First-principles data

1. TaNbSe8 (P422), (100) surface, 17.6 Å film: DFT (PBEsol) E_vac − EF 5.32 eV
2. ThSe, (110) film, about 10 Å thick, with Hf for the outermost Th: v2-sregTM E_vac − EF 3.39 eV
3. (100) monoclinic Ir-Cu-Al compound Ir3Cu4Al3 surface (P2/m), 16.9 Å thick layer: DFT (r2SCAN) E_vac − EF 4.61 eV
4. (110) orthorhombic Zr-Ag-Al compound ZrAgAl surface (Cmcm), 9.1 Å thick layer: DFT (r2SCAN) E_vac − EF 3.25 eV
5. (10-11) AlB2-type CrB2 surface, 9.6 Å thick layer: hybrid DFT (HSE06) (remark: doubtful: the run may have ended in a false, metastable or unconverged electronic or spin state) E_vac − EF 4.93 eV; vs experiment: CrB2 (P6/mmm): work function = 3.36 eV (thermionic constant term, thermionic emission)
6. (10-10) rhombohedral Mg-Ga compound Mg2Ga surface (R32), 4.6 Å thick layer: HSE12 E_vac − EF 3.83 eV
7. HfTiMoCo (F-43m), (110) surface, 6.6 Å film: HSEsol E_vac − EF 4.48 eV
8. PdIn2 (Fddd), (010) surface, 7.4 Å film: BEEF-vdW E_vac − EF 4.34 eV